DFT results

Crystal	Symmetry	System	Theory	Result
zirconium copper silicide Zr₃Cu₄Si₄	Immm, No. 71	(121) slab	RPBE	E_ad of H using RPBE -0.32 eV
USbAs(001)	P4/nmm, No. 129	-	RPBE	E_ad of H using RPBE 0.39 eV; E_ads of CO (RPBE) -1.05 eV; relative adsorption energy E_ad(H) − E_ad(CO) at the RPBE level 1.44 eV
lanthanum copper arsenide LaCuAs₂	C2/m, No. 12	(112) slab	RPBE	E_ad of H using RPBE 0.00 eV; E_ads of CH₃ (RPBE) 0.77 eV; relative adsorption energy E_ad(H) − E_ad(CH₃) at the RPBE level -0.76 eV
intermetallic Ba₂PdAu(001)	P2₁/m, No. 11	-	RPBE	E_ad of H using RPBE -0.22 eV
intermetallic AcPd₂Ga₂(001)	I4/mmm, No. 139	-	RPBE	E_ad of H using RPBE -0.29 eV; E_ads of CO (RPBE) -0.98 eV; relative adsorption energy E_ad(H) − E_ad(CO) at the RPBE level 0.69 eV
VCuGa2	P4/mmm	(111) surface	RPBE	E_ad of H using RPBE -0.33 eV
hafnium telluride Hf₂Te	C2/m, No. 12	(001) slab	RPBE	E_ad of H using RPBE -0.55 eV; E_ads of OH (RPBE) -1.59 eV; relative adsorption energy E_ad(H) − E_ad(OH) at the RPBE level 1.04 eV
platinum tin antimonide PtSnSb	P2/m, No. 10	(101) slab	RPBE	E_ad of H using RPBE -0.18 eV